Computed values

Compound; System; Theory; Remark; Result
SiI2OCH(CH3)2 adsorbed on Si-terminated C49-TiSi2(021) (axes a < c < b); -; RPBE//rev-vdW-DF2; the same calculation in rev-vdW-DF2 missed its lab check; formation energy with gas-phase CH4, H2O, SiH4, HI and H2 molecules as reference 0.70 eV
CNH/Mo3Si(110) (Si-terminated); -; optB88-vdW//rev-vdW-DF2; the same calculation in rev-vdW-DF2 missed its lab check; formation energy E_f with respect to gaseous CH4, NH3 and H2 1.99 eV
AlH3F_ads on iridium (111); -; optB88-vdW//rev-vdW-DF2; "the same calculation in rev-vdW-DF2 missed its lab check; a bond is so stretched that an adsorbate may be little more than its pieces"; formation energy referenced to solid Al and gas-phase HF and H2 -5.04 eV
NH adsorbed on Si-terminated ZrSi2(021) (axes c < a < b); -; rev-vdW-DF2; this method missed its lab check; formation energy w.r.t. NH3(g) + H2(g) -1.02 eV
AlHBr adsorbate on the Al/Sc-terminated Al3Sc(111) facet; -; rev-vdW-DF2; this method missed its lab check; reaction energy for formation from Al(s) and HBr(g) -1.97 eV
adsorbed SiHCl2 on a NiSi(111) surface terminated by nickel and silicon and already carrying 1.9 acetylacetonate ligands per square nanometer; 1.54 nm² cell, acac: acetylacetonate; optB88-vdW//rev-vdW-DF2; the same calculation in rev-vdW-DF2 missed its lab check on clean surfaces; formation energy E_f with respect to gaseous HCl, SiH4 and H2 -2.67 eV
ring species CH(SiCl)CHCHCHCH adsorbed on TiSi(210) with Si as the outermost layer (b axis shortest, a axis longest); -; r²SCAN+rVV10//rev-vdW-DF2; the same calculation in rev-vdW-DF2 missed its lab check; E_form using HCl, SiH4, CH4 and H2 gases as references 4.43 eV
Co(CH3C(CH2)CH3)(tmeda)Cl adsorbed on Al/Co-terminated CoAl(110); tmeda: tetramethylethylenediamine; optB88-vdW//rev-vdW-DF2; "the same calculation in rev-vdW-DF2 missed its lab check; a bond is so stretched that an adsorbate may be little more than its pieces"; formation energy E_f with respect to solid cobalt and gaseous CH4, NH3, HCl and H2 6.72 eV
cyclo[CH(O)CHCHCHCH] surface species on cobalt (0001); -; r²SCAN+rVV10//rev-vdW-DF2; the same calculation in rev-vdW-DF2 missed its lab check; formation energy E_f with respect to gaseous H2O, CH4 and H2 5.37 eV
cyclo[C(C(C)2)CHCHC(CH2)CHCH] adsorbed on Ru(0001); -; optB88-vdW//rev-vdW-DF2; the same calculation in rev-vdW-DF2 missed its lab check; formation energy w.r.t. CH4(g) + H2(g) 9.34 eV
SiClF adsorbed at the (011) face of PtSi with Si termination (axis convention b < a < c); -; RPBE//rev-vdW-DF2; the same calculation in rev-vdW-DF2 missed its lab check; E_form using HF, SiH4, HCl and H2 gases as references -1.90 eV
COOH adsorbed on the Mo(110) surface precovered with 2.7 × 10^14 CH2CHCH2/cm²; slab cell with a surface area of 1.12 nm²; rev-vdW-DF2; this method missed its lab check on clean surfaces; "formation energy E_f with respect to gaseous H2O, CH4 and H2 0.59 eV; ΔΔE_ads vs. clean surface (positive = weaker binding) 0.04 eV"
N on O's site in amorphous In-Ga oxide (In:Ga = 1:2); at an O site originally bonded to Ga at 1.93 Å, Ga at 1.95 Å, Ga at 1.97 Å, In at 2.15 Å, Fermi level at the conduction band minimum, against ½N2 and ½O2; HSE; "a learned potential made the glass; not checked against measurements, and a related check on crystals missed; one site in one model; may include the glass's own relaxation; includes a lasting rearrangement of the glass"; charged-state formation energy (q = +1) 5.47 eV
interstitial O in amorphous In-Ga oxide (In:Ga = 1:5); at a site where it rests at charge 0 as a peroxide ion, with O bonded to Ga at 1.97 Å, Ga at 2.01 Å, and O bonded to Ga at 1.95 Å, In at 2.23 Å, Fermi level at the conduction band minimum, against ½O2; HSE; "a learned potential made the glass; not checked against measurements, and a related check on crystals missed; one site in one model"; "charged-state formation energy (q = 0) 0.91 eV; charged-state formation energy (q = -2) -1.23 eV"
N occupying the oxygen site in amorphous 1:1:2 In-Ga-Zn oxide; O position with first-shell Zn at 1.92, 1.95 Å and In at 2.11 Å in the undefected host, E_F at the CB minimum, (1/2)N2 and (1/2)O2 as energy references; HSE06 (relaxed in HSE06); "a learned potential made the glass; not checked against measurements, and a related check on crystals missed; one site in one model; includes a lasting rearrangement of the glass"; charged-state formation energy (q = +1) 4.87 eV
adsorbed CH2C(O)CHC(CH)O on Rh(111) with preadsorbed O at 6.0 atoms/nm²; slab cell with a surface area of 1.01 nm²; RPBE//rev-vdW-DF2; the same calculation in rev-vdW-DF2 missed its lab check on clean surfaces; "formation energy E_f with respect to gaseous CH4, H2O and H2 9.13 eV; ΔΔE_ads vs. clean surface (positive = weaker binding) 1.25 eV"
CHCHCH_ads on nickel (111); -; optB88-vdW//rev-vdW-DF2; the same calculation in rev-vdW-DF2 missed its lab check; formation energy w.r.t. CH4(g) + H2(g) 3.05 eV
oxygen vacancy near the a-HfO2/a-In2O3 interface; at a depth of 0.5 Å in amorphous In2O3 from interface 2, with 1 Hf and 2 In nearest neighbors, E_F = E_VBM of a-In2O3, relative to molecular O2; HISS; "one site in one model; not checked against measurements"; "ΔH_f (q = +1) 0.99 eV; ΔH_f (q = 0) 4.00 eV"
a-In2O3:O_i; at a site where it rests at charge 0 as a peroxide ion, with O bonded to In at 2.21 Å, In at 2.45 Å, In at 2.57 Å, and O bonded to In at 2.18 Å, In at 2.23 Å, Fermi level at the conduction band minimum, against ½O2; DD-PBE0; "a learned potential made the glass; not checked against measurements, and a related check on crystals missed; one site in one model"; "charged-state formation energy (q = 0) 0.26 eV; charged-state formation energy (q = -2) -1.14 eV"
WBr on Si-terminated tetragonal WSi2(112); -; optB88-vdW//rev-vdW-DF2; the same calculation in rev-vdW-DF2 missed its lab check; formation energy referenced to solid W and gas-phase HBr and H2 -1.21 eV
CHCHCHCCH adsorbed on Si-terminated NiSi2(111); -; optB88-vdW//rev-vdW-DF2; the same calculation in rev-vdW-DF2 missed its lab check; formation energy w.r.t. CH4(g) + H2(g) 6.24 eV
adsorbed atomic H on Co/Si-terminated, (100)-oriented CoSi predosed with Si to a coverage of 15.4 × 10¹⁴ adatoms/cm²; slab cell with a surface area of 1.17 nm²; rev-vdW-DF2; "this method missed its lab check on clean surfaces; the surface itself rearranges; the layer rearranges into a higher form than its reference, and a lower one may exist"; "E_form (ref. H2(g)) -0.42 eV; ΔΔE_ads vs. clean surface (positive = weaker binding) -0.20 eV"
Mo((CH3)3CN)(N(CH3)2)2 adsorbed on Si-terminated tetragonal MoSi2(112); -; r²SCAN+rVV10//rev-vdW-DF2; the same calculation in rev-vdW-DF2 missed its lab check; formation energy w.r.t. Mo(s) + CH4(g) + NH3(g) + H2(g) 4.54 eV
substitutional fluorine impurity (F_O) in amorphous InGaZnO4; O site with d(O–Ga) = 1.90 Å, d(O–Zn) = 2.13 Å and d(O–In) = 2.18, 2.25 Å in the defect-free cell, ε_F at CBM, μ = ½E(F2) and ½E(O2); HSE; "a learned potential made the glass; not checked against measurements; one site in one model"; "charged-state formation energy (q = +1) -0.73 eV; charged-state formation energy (q = -1) 0.38 eV"
surface-bound Mo(NH)I3 on (001)-oriented, Mo/N-terminated beta-phase Mo2N; -; optB88-vdW//rev-vdW-DF2; "the same calculation in rev-vdW-DF2 missed its lab check; the program warned about an electronic state; some starts fell apart, so it may be short-lived"; formation energy w.r.t. Mo(s) + HI(g) + NH3(g) + H2(g) -6.34 eV
cyclo[C(CH2CH3)CH2CH2CHCH] adsorbed on Al-terminated RuAl(100); -; optB88-vdW//rev-vdW-DF2; the same calculation in rev-vdW-DF2 missed its lab check; formation energy w.r.t. CH4(g) + H2(g) 5.14 eV
SiBrCl/TaSi2(10-12) (Si-terminated); -; optB88-vdW//rev-vdW-DF2; the same calculation in rev-vdW-DF2 missed its lab check; E_form using HCl, SiH4, HBr and H2 gases as references -2.25 eV
Ta(N(CH3)2)2/Al3Ta(110) (Al-terminated); -; optB88-vdW//rev-vdW-DF2; the same calculation in rev-vdW-DF2 missed its lab check; formation energy w.r.t. Ta(s) + CH4(g) + NH3(g) + H2(g) 2.51 eV
substitutional nitrogen impurity (N_O) in amorphous Ga2O3; site: O, original coordination: 3 Ga (1.83, 1.91, 1.92 Å), Fermi level: CBM, reference states: ½N2 and ½O2; r²SCAN; "a learned potential made the glass; not checked against measurements, and a related check on crystals missed; one site in one model"; "charged-state formation energy (q = +1) 6.36 eV; charged-state formation energy (q = -1) 3.37 eV"
CH2OH adsorbed at the (011) face of IrSi with Si termination (axis convention b < a < c); -; RPBE//rev-vdW-DF2; the same calculation in rev-vdW-DF2 missed its lab check; formation energy E_f with respect to gaseous CH4, H2O and H2 1.60 eV
V_O defect in the interface region of Si4O5N2 on Si(001); 0.6 Å into the amorphous Si4O5N2 from interface 1, site bonded to 2 Si, E_F at the VBM of Si, vs. O2 molecules; HISS; "one site in one model; not checked against measurements"; "ΔH_f (q = +2) 6.48 eV; ΔH_f (q = +1) 6.55 eV; ΔH_f (q = 0) 6.20 eV; ΔH_f (q = -1) 7.98 eV; ΔH_f (q = -2) 10.33 eV"
interstitial O in amorphous In-Ga-Zn oxide (In:Ga:Zn = 2:1:2); at a site where it rests at charge 0 as a peroxide ion, with O bonded to Ga at 1.93 Å, In at 2.32 Å, In at 2.50 Å, and O bonded to Ga at 1.99 Å, Zn at 2.05 Å, Fermi level at the conduction band minimum, against ½O2; DD-PBE0; "a learned potential made the glass; not checked against measurements, and a related check on crystals missed; one site in one model"; charged-state formation energy (q = 0) 0.91 eV